First-principles data

Formula  Symmetry  experimental value  Method  Remark  ΔH$_f$ [eV per atom]
Mn$_3$Fe  Pm$\bar{3}$m  -  DFT-r2SCAN  -  0.57
CaCu$_2$In  P4/mmm  -  DFT-PBEsol  -  0.01
La2Lu4CuAg  I4mm  -  DFT-HSE06  -  -0.07
Y2S2BrI  Pmm2  -  PET-OMat-S+D3(BJ) (machine-learned potential)  -  -2.14
Pt3 S1 Se4 Te1  Cm  -  r2SCAN+D3(BJ)  -  -0.43
CuTe$_2$S  Cm  -  DFT-HSE06  -  0.02
Pb5S2Se3  R3m  -  rev-vdW-DF2  doubtful: it relaxed to a cell whose proportions differ from the given one's by over 8%  -0.41
Al$_3$BP$_4$  R3m  -  PET-MAD-S 1.6 (machine-learned potential)  -  -0.47
Mg2PbHgTe4  P3m1  -  r2SCAN+rVV10  -  -0.58
MnV$_4$W  F$\bar{4}$3m  -  DFT-HSE06  -  0.12
ordered ZrS$_{0.5}$Se$_{0.5}$Te  P3m1  -  vdW-DF3-opt2  -  -1.22
CaF$_2$  Pnnm  CaF2 (Fm-3m): formation enthalpy -1225.9 kJ/mol (298 K)  DFT-r2SCAN  -  -4.17
praseodymium cobalt copper boride Pr2Co3CuB4  C222  -  DFT-PBEsol  -  -0.39
Cl1 Lu1 O4 Sb2  P4/mmm  -  MACE-MPA-0 (machine-learned potential)  -  -2.22
SrFe$_2$Sb$_2$  P$\bar{3}$m1  -  DFT-r2SCAN  doubtful  -0.24
SrCaTe2  P4/mmm  -  PET-OMat-S (machine-learned potential)  -  -1.68